First-principles data

With SCAN, we obtain for NaGeI₃ in P2₁/m a theoretical minimum direct band gap of 2.716 eV.
With GFN1-xTB (tight binding), we obtain for W₃ReS₂Se₆ in Pm ((001) in-plane biaxial strain of +1.5%) a N(E) within ~0.4 eV of EF of 0.231 states/eV per atom, an energy difference ΔE with respect to the unstrained lattice of 4.635 meV atom⁻¹ and an average in-plane stress (tensile positive) of 2.355 GPa.